Calculated properties

crystal & case & method & remark & result \\
\hline
TaF$_{3}$ on Al-terminated Al$_{3}$Ta(110) & - & rev-vdW-DF2 & this method missed its lab check on binding energies & ΔG$_{ads}$ (harmonic approximation, 200 °C, 10 Pa) -1.98 eV; ΔG$_{ads}$ (harmonic approximation, 300 °C, 10 Pa) -1.71 eV; ΔG$_{ads}$ (harmonic approximation, 400 °C, 10 Pa) -1.44 eV \\
solid Zr(C9H13)(C5H5)Cl2 (C9H13 has SMILES CCCCc1ccc[cH-]1) & molecular crystal, space group Pna21, 4 formula units per primitive cell & rev-vdW-DF2 & - & mean bond length ⟨d(Zr–Cl)⟩ 2.455 Å; mean bond length ⟨d(Zr–C)⟩ 2.519 Å; shortest intermolecular Cl···H distance 2.62 Å; shortest intermolecular H···H distance 2.17 Å; shortest intermolecular C···H distance 2.80 Å; shortest intermolecular Zr···Cl distance 4.27 Å \\
elementary step MoOCl$_{4}$* + Si* → MoOCl$_{3}$* + SiCl* on Mo(110) & - & r2SCAN+rVV10//rev-vdW-DF2 & this method puts whole depositions too far uphill & reaction energy with each species adsorbed separately -0.20 eV \\
Si2H6 adsorbed on hydroxylated bixbyite Y2O3(111), with 3.1 bridging OH per nm² & coverage 0.52 per nm², intact & r2SCAN+rVV10 & - & d$_{min}$(Si_ads-Y_surf) 3.38 Å; d$_{min}$(H_ads-Y_surf) 2.35 Å; d$_{min}$(Si_ads-O_surf) 1.69 Å; largest Δr(Si–H) upon adsorption 0.151 Å; largest adsorption-induced change in Si-Si bond length 0.062 Å \\